DFT results

wurtzite SiGe [P6$_3$mc], biaxially strained by -2.4% in the (0001) plane; PBEsol; ΔE vs. the undeformed cell: 16.66 meV atom⁻¹; mean in-plane stress σ$_∥$ (positive = tensile): -5.369 GPa
Ga$_2$TeSe [P6$_3$mc], biaxially strained by +1.5% in the (0001) plane; LDA; ΔE vs. the undeformed cell: 3.247 meV atom⁻¹; mean in-plane stress σ$_∥$ (positive = tensile): 1.354 GPa
GeCSi$_6$ [Cm], biaxially strained by -3.6% in the (100) plane; PET-MAD-S 1.6 (machine-learned potential); ΔE vs. the undeformed cell: 31.08 meV atom⁻¹; mean in-plane stress σ$_∥$ (positive = tensile): -7.797 GPa
Zr4Cr3N7 [C2/m], -2% uniaxial strain along [100]; MACE-MPA-0 (machine-learned potential); ΔE vs. the undeformed cell: 4.384 meV atom⁻¹; uniaxial stress (tension positive): -6.612 GPa
ScGaN$_2$ [Cm], biaxially strained by -1.5% in the (001) plane; PET-OMat-S (machine-learned potential); ΔE vs. the undeformed cell: 3.609 meV atom⁻¹; mean in-plane stress σ$_∥$ (positive = tensile): -2.959 GPa
InGaN$_2$ [P3m1], -1.5% axial strain in the [11-20] direction; PBEsol; ΔE vs. the undeformed cell: 1.918 meV atom⁻¹; uniaxial stress (tension positive): -3.000 GPa
Li$_2$ZnOSe [P4/mmm], +2.4% axial strain in the [100] direction; MACE-MPA-0 (machine-learned potential); ΔE vs. the undeformed cell: 1.986 meV atom⁻¹; uniaxial stress (tension positive): 1.970 GPa
SnSiGe$_2$ [P-4m2], +2.4% axial strain in the [001] direction; PBE; ΔE vs. the undeformed cell: 3.254 meV atom⁻¹; uniaxial stress (tension positive): 1.758 GPa